Simulation summary

r²SCAN+rVV10 gives an isolated Ru adatom at a close-packed step edge of Mo(110) (remark: the slab's magnetism may be an artefact) an energy change on moving from the terrace to the foot of the step of -0.272 eV.